Simulation summary

Pt2Ni3Ti3 [Pmmm] | r²SCAN | log moment slope with log volume: 1.88 | hydrostatic bulk modulus: 202 GPa
FeRhAl2 [P4/mmm] | r²SCAN | log moment slope with log volume: 1.60 | hydrostatic bulk modulus: 162 GPa
MnLuSi [Pnma] | r²SCAN | log moment slope with log volume: 0.78 | hydrostatic bulk modulus: 91.3 GPa
PtZnSr2O6 [R-3] | r²SCAN | log moment slope with log volume: 0.05 | hydrostatic bulk modulus: 145 GPa
YCoIr2Ga4 [R-3m] | r²SCAN | log moment slope with log volume: 1.97 | hydrostatic bulk modulus: 127 GPa
ZnIrNiFe [I-4m2] | r²SCAN | log moment slope with log volume: 0.62 | hydrostatic bulk modulus: 206 GPa
Ca5Sr6Ba [C2/m] | r²SCAN | log moment slope with log volume: 0.30 | hydrostatic bulk modulus: 13.6 GPa
Ir2Cr [Pnma] | r²SCAN | log moment slope with log volume: 3.63 | hydrostatic bulk modulus: 266 GPa
Co2FeW [P4/mmm] | r²SCAN | log moment slope with log volume: 1.17 | hydrostatic bulk modulus: 266 GPa
Mn4YS8 [R-3m] | r²SCAN | log moment slope with log volume: 0.41 | hydrostatic bulk modulus: 49.6 GPa
WBiO4 [Cmcm] | r2SCAN+U | log moment slope with log volume: 0.63 | hydrostatic bulk modulus: 129 GPa
MoMn4Ru [F-43m] | r²SCAN | log moment slope with log volume: 2.18 | hydrostatic bulk modulus: 105 GPa